wurtzite AlN [P63mc], C on N's site, charge 0, spin 1/2, about Cs symmetry, nucleus: Al with 4 N at 1.89 to 1.91 Å, 2.98 Å from the atom with the most spin | DD-PBE0 on HSE06 geometries | quadrupole coupling eQVzz/h of ²⁷Al 2.77 MHz | net spin on the atom (in its Voronoi cell) 0.000 electrons
alpha-Al2O3 [No. 167], tin atom occupying an aluminum lattice site (SnAl), charge 0, spin 1/2, about C3 symmetry, nucleus: Al with 6 O at 1.85 to 2.01 Å, 4.94 Å from the atom with the most spin, mean of 3 alike | DD-PBE0 on HSE06 geometries (remark: this charge is never the stable one) | quadrupole coupling eQVzz/h of ²⁷Al 2.72 MHz | net spin on the atom (in its Voronoi cell) 0.001 electrons